{"formula": "ordered Mg0.125Cd0.875O", "sg": "Cm", "xc": "the study of doping limits (r2SCAN, against HSE06's band edges)", "n-type doping limit below the conduction-band bottom [eV]": -2.09, "p-type doping limit above the valence-band top [eV]": 0.41}
{"formula": "Ca8CoMn8Si7O32", "sg": "Cm", "xc": "HSE06", "remark": "the magnetic order is undecided", "largest atomic moment [μB]": 4.26, "magnetisation [T]": 0.24, "lead of parallel spins over the best other order [meV per magnetic atom]": -20}
{"formula": "Ta2VB4", "sg": "Immm", "case": "(017) surface", "xc": "r2SCAN", "surface energy [J/m2]": 3.19}
{"formula": "Ti(CO3)2", "sg": "P-3", "xc": "r2SCAN+rVV10", "formation energy [eV/atom]": -2.01}
{"formula": "MnWO4", "sg": "P2/c", "experiment": "density 7.2 g/cm³ (huebnerite, mineral, from specific gravity)", "xc": "r2SCAN+U+rVV10", "density [g/cm³]": 7.31, "energy above competing phases [meV/atom]": -100}
{"formula": "Hg3OCl4", "sg": "P213", "xc": "HSE06", "calculated least direct gap [eV]": 2.97, "calculated band gap with spin-orbit coupling [eV]": 2.66}
{"formula": "CoAl7Si8O28", "sg": "P1", "xc": "r2SCAN", "remark": "the magnetic order is undecided", "largest atomic moment [μB]": 2.82, "magnetisation [T]": 0.10, "lead of parallel spins over the best other order [meV per magnetic atom]": 0.0}
{"formula": "Na3Fe5O9", "sg": "C2/c", "xc": "HSE06", "formation energy [eV/atom]": -1.78}
{"formula": "Ti8C3N2", "sg": "C2/m", "case": "Si_i center", "xc": "r2SCAN", "remark": "with one N atom pushed out of its site", "volume that one added Si atom takes up [Å³]": 13.7}
{"formula": "Rb3(SeH)Se", "sg": "P21/c", "xc": "r2SCAN+rVV10", "depth of the self-trapped hole's level [eV]": 0.80, "hole self-trapping energy [eV]": 0.327}
{"formula": "ordered Zr0.125Ti1.875SnO6", "sg": "C2", "xc": "r2SCANh", "net magnetic moment [μB/atom]": 0.00}
{"formula": "KSnAs", "sg": "P63mc", "xc": "the study of doping limits (r2SCAN, against HSE06's band edges)", "n-type doping limit below the conduction-band bottom [eV]": -0.38, "p-type doping limit above the valence-band top [eV]": -0.95}
{"formula": "(411)-oriented ZnAs2 surface", "sg": "I4122", "xc": "r2SCAN+rVV10", "surface energy [J/m2]": 0.70}
{"formula": "Sr4LaFe4CrO15", "sg": "Cm", "xc": "r2SCAN", "calculated band gap [eV]": 0.00}
{"formula": "selenospinel CuRh2Se4", "xc": "r2SCAN", "net magnetic moment [μB/atom]": 0.00}
{"formula": "Sr3MgSi2O8", "sg": "C2/c", "xc": "DD-RSH-CAM with spin-orbit coupling", "calculated excess of the least direct gap over the band gap by DD-RSH-CAM [eV]": 0.01}